Simulation summary

| Crystal | Space group | Theory | Atomic volume [Å3/atom] |
|---|---|---|---|
| ordered La2In0.5Ga0.5 | No. 12 | r2SCAN | 31 |